First-principles data

## Ag₆InSn intermetallic (P4/mmm)
MACE-MPA-0 (machine-learned potential) results
remark: without LO-TO splitting
highest Γ-point phonon frequency: 126 cm^-1

## lithium bismuth vanadium oxide LiBiV₂O₇ (C2)
DFT (r2SCAN) results
computed energy band gap: 2.63 eV

## full-Heusler Co₂MnSi
PET-OMat-S (machine-learned potential) results
minimum optical phonon frequency ω_min at the Γ point (imaginary modes negative): 241.9 cm^-1

## L12 AuCu₃ (Pm3̄m), +1% uniaxial strain along [001]
EAM (force field) results
energy relative to the unstrained structure: 0.370 meV atom⁻¹
longitudinal stress in uniaxial tension (+) or compression (−): 0.915 GPa

## B20 CoSi, -4.5% biaxial strain in the (001) plane, other dimensions held
TPSS results
computed energy band gap: 0.00 eV

## Y2ScInN4 (R3m)
DFT-PBE results
computed energy band gap: 0.89 eV

## zirconium titanium silicide ZrTi₃Si₄ (Pm)
DFT (r2SCAN) results
minimum distance from Ti to its nearest neighbors: 2.567 Å
largest Ti–ligand distance in the first coordination shell: 2.850 Å

## MgCuZn4O6 (P3m1), +3% biaxial strain in the (0001) plane
MACE-MPA-0 (machine-learned potential) results
energy relative to the unstrained structure: 12.80 meV atom⁻¹
average in-plane stress (σxx + σyy)/2 (tensile > 0): 5.317 GPa